Calculated properties

Compound, Case, Method, Remark, ¹⁷O quadrupole coupling C_Q (eQV_zz/h) [MHz]
"In-Ga-Zn oxide (amorphous, 3:1:1 metal atomic ratio)", "O atom (bonded to 2 In and 2 Zn; 2.41 Å from the defect) at an O vacancy with one H 2.8 Å away (charge -1; as H on metal; the missing O was bonded to 3 In; the metals nearest to the vacant site are In at 1.6 Å, In at 1.8 Å, In at 2.3 Å, In at 3.2 Å and Ga at 3.6 Å)", HSE06 on r2SCAN geometries, "such values missed their lab check; a learned potential made the glass; it may ionize in a larger cell; metals trap two of the electrons, and in HSE06 such forms are almost never as stable as charge +1; the sign means little, as η is near 1", 2.53